Within HISS, a vacant O site near the interface of SiO₂ on 4H-SiC (0001) and (000-1) (5.6 Å into the amorphous SiO2 from interface 2, the C face, (000-1), of 4H-SiC against SiO2, total charge 0, reaction: Si-Si + H2 → Si-H + H-Si) (remark: one path at one site in one model; not checked against measurements) is found to have a forward energy barrier of 2.59 eV, a reverse barrier of 3.23 eV and a ΔE_rxn of -0.64 eV.